AgCoF4 (P2/m, monoclinic), point defect Rh_Co, sublattice concentration 1/4 by vdW-DF-cx (remark: doubtful: the moment doesn't fit the electron count, so bands are partly filled on this k-mesh) → total magnetic moment per cell 4.169 μ_B, maximum site-projected spin moment 2.931 μ_B
h-O3W (P6/mmm, hexagonal), point defect Mn_W, sublattice concentration 1/6 by PBEsol → total magnetic moment per cell 1 μ_B, maximum site-projected spin moment 0.965 μ_B
MgS5SeZn5 (Pm, monoclinic), point defect Au_Zn (site 3 of 5), sublattice concentration 1/20 by PBEsol (remark: doubtful: the moment doesn't fit the electron count, so bands are partly filled on this k-mesh) → total magnetic moment per cell 0.749 μ_B, maximum site-projected spin moment 0.154 μ_B
Cd4SeTe6Zn3 (R3m, rhombohedral), point defect Sb_Te (site 3 of 6), sublattice concentration 1/18 by r2SCAN (remark: doubtful: the moment doesn't fit the electron count, so bands are partly filled on this k-mesh) → total magnetic moment per cell 0.556 μ_B, maximum site-projected spin moment 0.110 μ_B
Al2MgO4 spinel (Fd-3m, cubic), point defect P_O, sublattice concentration 1/32 by r2SCAN → total magnetic moment per cell 1 μ_B, maximum site-projected spin moment 0.423 μ_B
vysotskite (PdS) (P4_2/m, tetragonal), point defect Na_Pd (site 1 of 3), with 6.25% sodium by SCAN0 → total magnetic moment per cell 0.968 μ_B, maximum site-projected spin moment 0.121 μ_B
AsF6NaRb2 (Fm-3m, cubic), point defect v_Na^0, 40 atoms/cell by LDA → total magnetic moment per cell 1 μ_B, maximum site-projected spin moment 0.111 μ_B
Al6AsIn2Sb7 (P3m1, trigonal), point defect Pb_In (next to 3 As and 1 Sb), sublattice concentration 1/6 by M06-SX (remark: doubtful) → total magnetic moment per cell 0.500 μ_B, maximum site-projected spin moment 0.052 μ_B
Ga3In4Sb7 (Cm, monoclinic), point defect v_Ga^0 (site 1 of 3), 42 atoms/cell by PBEsol (remark: doubtful: the moment doesn't fit the electron count, so bands are partly filled on this k-mesh) → total magnetic moment per cell 0.588 μ_B, maximum site-projected spin moment 0.060 μ_B
Bi2CdO6Pb (R3, rhombohedral), point defect N_O (site 1 of 2), sublattice concentration 1/24 by PBEsol → total magnetic moment per cell 1 μ_B, maximum site-projected spin moment 0.361 μ_B
ilmenite MgO3Ti, point defect Mn_Mg, sublattice concentration 1/8 by r²SCAN+rVV10 → total magnetic moment per cell 5 μ_B, maximum site-projected spin moment 4.193 μ_B
Hf2O8TiW (Pm, monoclinic), point defect Cl_O (site 6 of 8), sublattice concentration 1/16 by HISS (remark: doubtful) → total magnetic moment per cell 5 μ_B
Al3As2Ga3P4 (Pm, monoclinic), point defect Sn_As (next to 1 Al and 3 Ga), sublattice concentration 1/4 by r²SCAN+D3(BJ)-ATM (remark: doubtful) → total magnetic moment per cell 0.111 μ_B, maximum site-projected spin moment 0.021 μ_B
antifluorite Na2Se (Fm-3m, cubic), point defect H_i^0, 24 atoms/cell by PBEsol → total magnetic moment per cell 1 μ_B, maximum site-projected spin moment 0.147 μ_B
AlGa3P4 (P3m1, trigonal), point defect Pb_Al (site 1 of 2), sublattice concentration 1/6 by WC (remark: doubtful) → total magnetic moment per cell 0.075 μ_B, maximum site-projected spin moment 0.009 μ_B
CdCl6CrRb (P312, trigonal), point defect Ti_Cr, sublattice concentration 1/6 by PBEsol → total magnetic moment per cell 16 μ_B, maximum site-projected spin moment 2.730 μ_B